DFT results

1. Co2RhNi3Zn6 (space group Immm): GGA-PBEsol (remark: without LO-TO splitting) highest Γ-point phonon frequency 284 cm-1